amorphous In-Zn-O with In:Zn = 1:3, Zn atom (bonded to 4 O at 1.95 to 1.99 Å), defect-free, quenched sample 6 by HSE06 on r²SCAN geometries (remark: such values missed their lab check; a learned potential made the glass; the sign means little, as η is near 1) => ⁶⁷Zn quadrupolar coupling constant C_Q 12.1 MHz
interstitial C near the interface of nitrided SiO2 on 4H-SiC(11-20), 0.1 Å into the amorphous SiO2 from interface 2, bonded to 1 H + 1 N + 1 Si at charge +2, bonded to 1 O + 2 Si at charge -2 by DFT (r2SCAN) (remark: one site in one model; includes a wider rearrangement of the stack; its rebonding leaves an atom further out short of a bond; the defect moves or rebonds away from this site; the same calculation in HSE06 missed its lab check) => Hubbard U of the defect level, U_eff, with q = 0 as the middle charge state 3.48 eV
AB-type thermal ALD of Rh on Rh(100) (A = Rh(EtCp)(chd), B = H2O), doses: 10 Pa for 2 s then 100 Pa for 10 s, with 5 s purges, chd: 1,3-cyclohexadiene by a mean-field microkinetic model on optB88-vdW//rev-vdW-DF2 (worse than guessing on published processes) (remark: this model missed its lab check; the model has no sink for the precursor's carbon, so any that stays limits growth; no sign that the precursor is stable; saturation is unsure, as dense layers rebuild the surface) => ALD window upper limit (scan range 50–400 °C) 400 °C
AlN(0001), with three F for every four top Al atoms, recoil ejection of AlF from the surface, kick along the outward normal to the group AlF as a whole with ligands that it shared with its neighbours, which has 3 Al-N and 1 F-Al bonds to the surface and whose Al lies 1.81 Å below the highest atom, 1.00 nm² cell at 0 K by r²SCAN+rVV10 on r²SCAN geometries (remark: not checked against measurements) => E_removal (neutral AlF to infinite separation, unrelaxed) 10.35 eV
cubic carbon (C) (space group Fd-3m), O_C, charge -2, Cs but nearly C2v symmetry, atom: the defect's O, with 2 C as neighbours by HSE06 at r²SCAN's lattice => largest wavenumber from the one-atom partial Hessian (rest of the lattice frozen) 1012 1/cm
the reaction H2* → 2 H* on Si-terminated tetragonal WSi2(112) precovered with 14.5 Si per nm², 1.24 nm² cell by rev-vdW-DF2 (remark: not checked against measurements; the surface itself rearranges; the layer rearranges into a lower form than its reference; an adsorbed state may be short-lived; the search may have missed a lower arrangement of the layer) => Δ_rE for separately adsorbed species -1.15 eV
zircon (ZrSiO4), V_Zr–P_Si center, charge 0, spin 1/2, about C1 symmetry, nucleus: Zr with 8 O at 1.97 to 2.38 Å, 2.38 Å from the atom with the most spin by PBEsol on HSE06 geometries (remark: this charge is never the stable one) => quadrupolar coupling constant of ⁹¹Zr -43.7 MHz, spin density integrated over the atom's Voronoi cell -0.009 electrons
unsupported 8-cation-layer (101) slab cleaved from ferroelectric o-Hf0.5Zr0.5O2 (Pca21), polar axis c, Hf and Zr in alternate planes, with 3 HF taken up on each face per 37 Å² cell by LDA on r²SCAN+rVV10 geometries (remark: not checked against measurements; it may have no barrier to the lower form; sensitive to the arrangement of H; only metastable) => E_vac(P+ face) − E_vac(P− face) -2.29 eV
4H-SiC(0001):OH, with a 1:1 ratio of OH to top-layer Si atoms, ordered monolayer of the aminosilane C12H29NSi (O-H* + R-SiMe2(NMe2) → O-SiMe2R* + HNMe2, R = octyl), 2.44 molecules per nm², 1 per cell by optB88-vdW on rev-vdW-DF2 geometries (remark: not checked against measurements; on the hexagonally stacked one of this polytype's two terraces) => average reaction energy per adsorbate (uncoated surface and gas as reference, negative = favourable) -0.91 eV
N in-diffusion at γ-TiAl(110) with Al termination, indices of the four-atom cell, the most weakly bound atom of an adsorbed layer of 4.4 N atoms/nm² (3 per cell), with the others left on the surface, from its most stable site up to 2.15 Å deep to that 2.15 to 5 Å deep by r²SCAN+rVV10 + harmonic transition-state theory on rescaled rev-vdW-DF2 geometries and vibrations (remark: not checked against measurements; the slab may have a lower magnetic state; the shallow and deep sites lie at nearly one depth) => log₁₀ k (T = 200 °C, k in s⁻¹) -10.4, log₁₀ k (T = 300 °C, k in s⁻¹) -6.3, log₁₀ k (T = 400 °C, k in s⁻¹) -3.4
a-InGaZnO4, reaction In-O + H2S → In-SH + H-O of one molecule with one In-O bond, at one 2.12 Å bond picked as typical, with the attacked In bonded to 5 O, and the leaving O to 4 In at angles of 90°, 99° and 117° to the bond by r²SCAN+rVV10 (remark: a learned potential made the glass; the attacked bond doesn't fully break) => calculated E_g(Γ) at the transition state 1.13 eV, calculated HOMO–LUMO gap of the product cell at Γ 1.04 eV
Si-N bond breaking in silicon nitride (modeled by the cluster Si(NHSiH3)2(NH2)-NHSiH3) by an aqueous F⁻/NH4⁺ etchant, 3 further explicit waters, etchant at 1 mol/L, its parts already together, associative path by PBE0-D3(BJ)/SMD//B3LYP-D4 (remark: this method missed its lab check; in ωB97M-V/SMD it lies below a neighboring minimum, so is no barrier from that side) => ΔG of TS2 vs. separated reactants (H transfer, 25 °C) 30.1 kJ/mol
H2 dissociation (H2* → 2 H*) on Ir(111) with 2.9 preadsorbed PF3 per nm², 1.03 nm² cell by optB88-vdW//rev-vdW-DF2 (remark: the same calculation in rev-vdW-DF2 missed its lab check on clean surfaces' barriers; a stray imaginary mode, so a lower structure may lie near; the saddle is mainly another motion than the bond's breaking) => forward activation barrier from the adsorbed reactant 0.16 eV, reverse barrier referenced to the products adsorbed separately 0.93 eV, apparent activation barrier, referenced to the gas-phase reactant 0.02 eV
Cu substituting for Ni at the Σ5 (210)[001] symmetric tilt grain boundary in fluorite NiSi2, substituting for Ni 1.4 Å from the boundary plane, one solute atom per 1.30 nm² by DFT (r2SCAN) (remark: not checked against measurements) => solute segregation energy, referenced to a substitutional site in bulk NiSi2 (negative values favour segregation) -1.27 eV
chlorine loss from adsorbed SiH3Cl (SiH3Cl* → SiH3* + Cl*) on the Si-terminated C54-TiSi2(111) slab carrying 10.3 preadsorbed CH3/nm², 1.36 nm² cell by r²SCAN+rVV10//rev-vdW-DF2 (remark: the same calculation in rev-vdW-DF2 missed its lab check on clean surfaces' barriers; the layer has a lower arrangement that the search missed; the surface itself rearranges; counts from the reactant's rearranged layer; the top may be too high, as its layer is in a higher form than the reactant's; may include a further rebuilding of the surface; the barrier may be too low, as DFT didn't follow the whole path) => apparent activation barrier, referenced to the gas-phase reactant 2.11 eV
V_O containing one H in amorphous In_1Ga_1Mg_1O_x, charge -1, with H bonded to Ga at 1.57 Å, Mg at 2.41 Å, and 2.58 Å from the nearest O by DFT (r2SCAN) (remark: a learned potential made the glass; this method's wavenumbers just missed their lab check) => highest H vibrational frequency in the harmonic approximation 1857 1/cm, net atomic charge of H from Bader analysis -0.48 e
hexagonal tungsten carbide (WC) (space group P-6m2), Pt_i by PBEsol on r²SCAN geometries (remark: not checked against measurements; it pushes an atom of C off its site) => E_sol(Pt) vs. bulk Pt 11.66 eV
a-Si2N2O (1.7 NH2 nm⁻², 3.4 OH nm⁻², 3.4 NH nm⁻²), etch step (*NH)(*O)SiF2 + HF(g) + NH3(g) → (*NH)SiF3 + *OH + NH3(g) (HF breaking the Si-O back bond, with NH3 as the proton's relay; once the site has reacted with 1 HF), at the Si that starts bonded to F at 1.58, F at 1.60, O at 1.62 and N at 1.68 Å, whose 1.62 Å bond breaks, 1.18 nm² cell by RPBE//r²SCAN+rVV10 (remark: r2SCAN+rVV10 missed its lab check on barriers; a higher saddle may lie on the way; a proton is already shared or passed in the adsorbed state; its edge-sharing tetrahedra may be unusually reactive; one patch of a glass that a learned potential made; one site of one small amorphous model; the surface is metastable, as it has a lower form) => ΔE‡ relative to the adsorbed reactants 2.10 eV
amorphous In-Ga-O with In:Ga = 3:1, O atom (bonded to 2 In and 2 Ga; 2.46 Å from the defect) at an O vacancy holding two H (charge +2; as one H on metal and a hydroxyl; the missing O was bonded to 3 In and 1 Ga; nearest metals Ga at 2.0 Å, In at 2.1 Å, In at 2.2 Å, In at 2.4 Å and In at 3.6 Å) by DFT (r2SCAN) (remark: not checked against measurements; a learned potential made the glass; without the cell's charged background, about 0.2 eV higher per unit of positive charge; with the core hole its sign may differ) => initial-state ΔBE(O 1s) vs. the O mean in the defect-free film 0.20 eV, initial-state ΔBE(O 1s) vs. the same atom without the defect 0.38 eV
thermal CoSi2 ALD on Co/Si-terminated CoSi2(110) using the pulse sequence Co(iPr-dad)2/SiH4/H2, doses: 10 Pa for 2 s then 100 Pa for 10 s then 100 Pa for 10 s, with 5 s purges, iPr-dad: 1,4-diisopropyl-1,4-diazabutadiene by a mean-field microkinetic model on r²SCAN+rVV10//rev-vdW-DF2 (worse than guessing on published processes) (remark: this model missed its lab check; the model has no sink for the precursor's carbon, so any that stays limits growth; no growth of CoSi2, with solid SiC favoured; that may be false, as this functional puts deposition too far uphill; not yet steady) => net number of Co atoms deposited per unit area per cycle at 400 °C 0.11 atoms/nm², net number of Si atoms deposited per unit area per cycle at 400 °C 0.22 atoms/nm²
amorphous Ga-Zn-O with Ga:Zn = 2:1, O atom (of those within 4 Å) whose 1s level changes most at an O vacancy holding one H (charge +1) by LAK on r²SCAN geometries (remark: such values missed their lab check; a learned potential made the glass; some sites include a lasting rearrangement of the glass) => mean absolute ¹⁷O NQCC (C_Q) of 25 oxygen sites 4.66 MHz, lower end of the range of ¹⁷O C_Q magnitudes across 25 sites 2.36 MHz, ¹⁷O C_Q magnitude (max of 25 sites) 6.09 MHz, standard deviation (1σ) of the magnitude of the ¹⁷O quadrupolar coupling constant C_Q over 25 sites 1.06 MHz, mean absolute ¹⁷O NQCC (C_Q) for the 7 sites with a first coordination shell of 2 Ga and 1 Zn 5.05 MHz, mean absolute ¹⁷O NQCC (C_Q) for the 3 sites with a first coordination shell of 2 Ga and 2 Zn 2.66 MHz
wurtzite Zn0.67Mg0.33O with Sc on 12.5% of the cation sites and compensating vacancies on 6.25% of the cation sites, stress-free, one quasi-random Zn23Mg16Sc6O48 cell by DFT (PBEsol) (remark: the same calculation in r2SCAN+rVV10 missed its lab check) => ion-clamped dielectric constant perpendicular to c 3.85, high-frequency relative permittivity ε_∞ along c 3.93
monoclinic gallium oxide, N_O–Li_Ga center, charge +1, spin 1, on the Ga site with 4 O at a mean 1.84 Å and the O site with 3 Ga at a mean 1.91 Å, about C1 symmetry, nucleus: O with 1 N at 1.27 Å, 1 Li at 1.92 Å and 1 Ga at 1.99 Å, 1.27 Å from the atom with the most spin by hybrid DFT (HSE06) => principal component of A(¹⁷O) with the smallest absolute value 13.2 MHz, principal component of A(¹⁷O) with the second-largest magnitude -31.1 MHz, oxygen-17 hyperfine interaction tensor eigenvalue farthest from zero -52.6 MHz, A_iso^core(¹⁷O) 28.8 MHz
Ta(CH3)3(NH2)Cl + NH3 → Ta(CH3)3(NH2)2 + HCl (gas-phase protonolysis) by ωB97X-D3(BJ) => activation entropy at 298 K and 1 bar relative to the separated reactants on the singlet surface -156.4 J/(mol K), ZPVE term in the enthalpy barrier for the singlet channel with respect to infinitely separated reactants -7.3 kJ/mol